Computed values

r2SCAN+rVV10 gives the (11-20) 180° domain wall in wurtzite SiC ((11-20) armchair IDB, εxx = εyy = -2% with z ∥ c) a Si mean bond length (domain interior) of 1.862 Å, an avg. Si bond length, DW region of 1.851 Å and a mean Si bond length at the transition state for domain-wall motion of 1.845 Å. r2SCAN+rVV10 predicts that an anatase-based superlattice with TiO2 and SiO2 layers parallel to the (100) plane (P21/m symmetry, alternating blocks of 1 and 1 cation planes, mechanically free) (remark: not checked against measurements) has an avg. bond distance for Si of 1.779 Å, a min. Si bond length of 1.719 Å, a Si effective coordination number of 5.9, a largest Si displacement magnitude u_max from ideal positions of 0.15 Å, an avg. bond distance for Ti of 1.925 Å and a min. Ti bond length of 1.881 Å. r2SCAN+rVV10 gives Si-doped anatase TiO2 (4 Si replacing Ti per 8 f.u.) (stress-free P2221 structure, one SQS configuration) (remark: not checked against measurements) an avg. bond distance for Si of 1.793 Å, a min. Si bond length of 1.745 Å, a Si effective coordination number of 5.9, a largest Si displacement magnitude u_max from ideal positions of 0.15 Å, an avg. bond distance for Ti of 1.922 Å and a min. Ti bond length of 1.883 Å. r2SCAN+rVV10 gives TiO2:Si (α-PbO2 structure, 3 Si_Ti in the 8-f.u. cell) (stress-free P1 structure, one SQS configuration) (remark: not checked against measurements; the α-PbO2-type cell's phonons weren't tested) an avg. bond distance for Si of 1.789 Å, a Si effective coordination number of 5.5, an avg. bond distance for Ti of 1.928 Å and a Ti effective coordination number of 5.6.